First-principles data

Task: estimate the r2SCAN+U result for ZnMo2O4 (space group Imma, No. 74).
Answer: lowest zone-center optical mode frequency found in either magnetic configuration 102 cm⁻¹ and Γ-point spin-phonon shift 71 cm⁻¹

Q: What does DFT-r2SCAN give for RbCuF3 (space group I4/mcm)?
A: The lowest zone-center optical mode frequency found in either magnetic configuration is 87 cm⁻¹ and the Γ-point spin-phonon shift is 22 cm⁻¹.